Computed values

bare Ir(111) surface, surface Ir atom (bonded to 9 Ir, and to Sn of the adsorbate; 0.1 Å above the adsorbate-free surface's top heavy atom) beside reacted SnCl4 (split into Cl3Sn (on Ir) and Cl (on Ir)), 0.98 nm⁻² coverage
functional: r²SCAN ΔSCF on r²SCAN+rVV10 geometries
remark: its lab check passed, but had no case like this; other products may be lower
core-level Ir 4f7/2 binding energy (from the Fermi level, calibrated to one measured line): 60.29 eV
core-level Ir 4f7/2 binding-energy shift (relative to the substrate's own line): -0.51 eV
initial-state part of the Ir 4f7/2 shift (relative to the substrate's own line): -0.63 eV
final-state (screening) part of the Ir 4f7/2 shift (relative to the substrate's own line): 0.12 eV